DFT results

Ga3Pt9B4 [P-62c] by r2SCAN meta-GGA => nearest neighbours (Pt–B) 2.15 Å, nearest neighbours (Pt–Ga) 2.50 Å
MnTlGe2Br8 [P-1] by r²SCAN+U+rVV10 => nearest neighbours (Ge–Br) 2.42 Å, nearest neighbours (Mn–Br) 2.45 Å, nearest neighbours (Tl–Br) 3.42 Å
Zn5Sr2Si [Cmcm] by r2SCAN meta-GGA => nearest neighbours (Zn–Si) 2.50 Å, nearest neighbours (Zn–Zn) 2.53 Å, nearest neighbours (Sr–Zn) 3.17 Å
K2B12F12 [C2/c] by r2SCAN meta-GGA => nearest neighbours (B–F) 1.37 Å, nearest neighbours (K–F) 2.64 Å
fcc RhH by r2SCAN meta-GGA => nearest neighbours (Rh–H) 2.01 Å
Bi2MgSr [P4/nmm] by r²SCAN+rVV10 => nearest neighbours (Mg–Bi) 2.96 Å, nearest neighbours (Bi–Bi) 3.25 Å, nearest neighbours (Sr–Bi) 3.51 Å
NaKSe5 [Cm] by r²SCAN+rVV10 => nearest neighbours (Se–Se) 2.37 Å, nearest neighbours (Na–Se) 3.11 Å, nearest neighbours (K–Se) 3.21 Å
ZnAcCsO3 [P21/m] by r2SCAN meta-GGA => nearest neighbours (Zn–O) 1.89 Å, nearest neighbours (Ac–O) 2.44 Å, nearest neighbours (Cs–O) 3.01 Å
Yb2(C3H2O6)3·6H2O [R32] by r²SCAN+rVV10 => nearest neighbours (H–O) 0.97 Å, nearest neighbours (C–O) 1.25 Å, nearest neighbours (Yb–O) 2.29 Å
RhTi5Sb2 [I4/mcm] by r2SCAN meta-GGA => nearest neighbours (Rh–Rh) 2.62 Å, nearest neighbours (Ti–Ti) 2.62 Å, nearest neighbours (Ti–Rh) 2.67 Å, nearest neighbours (Ti–Sb) 2.74 Å
AlAu4Mg2Ca [R-3m] by r2SCAN meta-GGA => nearest neighbours (Au–Al) 2.62 Å, nearest neighbours (Mg–Au) 2.72 Å, nearest neighbours (Ca–Au) 3.10 Å
Al3Mo2V2 [R-3m] by r2SCAN meta-GGA => nearest neighbours (V–Mo) 2.56 Å, nearest neighbours (V–Al) 2.63 Å
Y6InSi2Te3 [C2/m] by r²SCAN+rVV10 => nearest neighbours (Y–Si) 2.88 Å, nearest neighbours (Y–In) 3.04 Å, nearest neighbours (Y–Te) 3.04 Å
AuY6P2Se3 [C2/m] by r2SCAN meta-GGA => nearest neighbours (Y–P) 2.79 Å, nearest neighbours (Y–Au) 2.87 Å, nearest neighbours (Y–Se) 2.87 Å
IrAlCaO6 [P-31c] by r2SCAN meta-GGA => nearest neighbours (Al–O) 1.89 Å, nearest neighbours (Ir–O) 1.90 Å, nearest neighbours (Ca–O) 2.36 Å
HfTlKCl6 [P-31c] by r²SCAN+rVV10 => nearest neighbours (Hf–Cl) 2.46 Å, nearest neighbours (K–Cl) 3.10 Å, nearest neighbours (Tl–Cl) 3.17 Å
IrRh2Li3O6 [C2/m] by r2SCAN meta-GGA => nearest neighbours (Ir–O) 2.07 Å, nearest neighbours (Rh–O) 2.07 Å, nearest neighbours (Li–O) 2.18 Å
Ga4Nb3Zr2 [P21/c] by r2SCAN meta-GGA => nearest neighbours (Ga–Ga) 2.51 Å, nearest neighbours (Nb–Ga) 2.60 Å, nearest neighbours (Zr–Ga) 2.77 Å
HfYSr2O6 [P21/c] by r2SCAN meta-GGA => nearest neighbours (Hf–O) 2.08 Å, nearest neighbours (Y–O) 2.24 Å, nearest neighbours (Sr–O) 2.51 Å
InCu4Sb [F-43m] by r2SCAN meta-GGA => nearest neighbours (Cu–Cu) 2.53 Å, nearest neighbours (Cu–In) 2.97 Å, nearest neighbours (Cu–Sb) 2.97 Å
Pt2YGeSi [P4/nmm] by r2SCAN meta-GGA => nearest neighbours (Pt–Si) 2.41 Å, nearest neighbours (Pt–Ge) 2.45 Å, nearest neighbours (Y–Ge) 3.21 Å
Cu2AgF6 [C2/m] by r²SCAN+U => nearest neighbours (Cu–F) 1.91 Å, nearest neighbours (Ag–F) 2.12 Å
AlAuY [P-6m2] by r2SCAN meta-GGA => nearest neighbours (Au–Al) 2.61 Å, nearest neighbours (Y–Al) 3.07 Å, nearest neighbours (Y–Au) 3.14 Å
Ac3As2Se [Immm] by r²SCAN+rVV10 => nearest neighbours (Ac–As) 3.15 Å, nearest neighbours (Ac–Se) 3.18 Å
BiSnPd4Mg2 [R-3m] by r2SCAN meta-GGA => nearest neighbours (Pd–Sn) 2.71 Å, nearest neighbours (Mg–Pd) 2.74 Å, nearest neighbours (Pd–Bi) 2.88 Å
Zn2Ag4Mg3 [C2/m] by r2SCAN meta-GGA => nearest neighbours (Mg–Ag) 2.73 Å, nearest neighbours (Ag–Zn) 2.76 Å
Ca2Ni4CuGe3 [P-4m2] by r2SCAN meta-GGA => nearest neighbours (Ni–Ge) 2.35 Å, nearest neighbours (Ni–Cu) 2.38 Å, nearest neighbours (Ca–Ni) 3.07 Å
Mo6VTa2 [C2/m] by r2SCAN meta-GGA => nearest neighbours (Mo–Mo) 2.70 Å, nearest neighbours (V–Mo) 2.72 Å, nearest neighbours (Ta–Mo) 2.74 Å
Hf5Ru4Ag [P4/mmm] by r2SCAN meta-GGA => nearest neighbours (Hf–Ru) 2.79 Å, nearest neighbours (Hf–Ag) 2.97 Å
Ni2Zr3Si3 [Cmcm] by r2SCAN meta-GGA => nearest neighbours (Ni–Si) 2.28 Å, nearest neighbours (Zr–Si) 2.73 Å
K2Cu(C2O4)2·4H2O [P21/c] by r²SCAN+U+rVV10 => nearest neighbours (H–O) 0.97 Å, nearest neighbours (C–O) 1.23 Å, nearest neighbours (Cu–O) 1.94 Å, nearest neighbours (K–O) 2.72 Å
NiTe2 [P63mc] by r²SCAN+rVV10 => nearest neighbours (Ni–Te) 2.56 Å